Computed values

Compound & Space group & System & Theory & Remark & Result \\
\hline
tetragonal Al$_{3}$Ti & I4/mmm & antisite disorder, D0₂₂, long-range order parameter S = 0.00 (S = 1 fully ordered, S = 0 random), ferromagnetic starting moments & r2SCAN on PBEsol geometries & a cell changed shape, which a film might not allow; this functional tends to overestimate metals' moments; relaxed without spin & DOS at E$_{F}$ 0.57 states/(eV atom); total energy per atom referenced to the perfect lattice 0.228 eV/atom \\
trigonal Pd$_{2}$Al$_{3}$ & P-3m1 & free-standing 0.63 nm thick (11-20) film, 3-atomic-layer-thick film & PBEsol + non-self-consistent spin-orbit coupling on rescaled r2SCAN geometries & - & DOS at E$_{F}$ 0.432 states/(eV atom) \\